Simulation summary

We ran r²SCAN+SOC on the (101) surface plane of tetragonal Y2Sb in P4/nmm (film thickness 11.7 Å) and found that its electronic density of states near the Fermi level (within about 0.2 eV) is 1.166 states/eV per atom.
We ran vdW-DF-cx on Y-site Ta in trigonal BaY2S3 in P-3m1 (1 in every 8 substituted) (remark: doubtful: it includes the strain energy of another functional's geometry) and found that its substitution energy is 4.15 eV.
We ran LDA on P-site As in triclinic Ag2HPS4 in P1 (1 in every 4 substituted) (remark: doubtful: it includes the strain energy of another functional's geometry) and found that its substitution energy is 1.07 eV.
When tetragonal CrPd8 in I4/mmm is calculated with PBEsol, the electronic density of states near the Fermi level (within about 0.4 eV) is 1.367 states/eV per atom, the spin polarization P close to the Fermi level is 33.55 % and the largest local magnetic moment (spin contribution) is 2.547 Bohr magnetons.